wurtzite AlN [P63mc], S on N's site next to a vacancy of N, charge +1, spin 1/2, about C1 symmetry, nucleus: Al with 4 N at 1.88 to 1.89 Å, 6.02 Å from the atom with the most spin | PBEsol on HSE06 geometries | quadrupole coupling constant CQ(²⁷Al): 2.26 MHz | atomic spin population (Voronoi partitioning): 0.008 electrons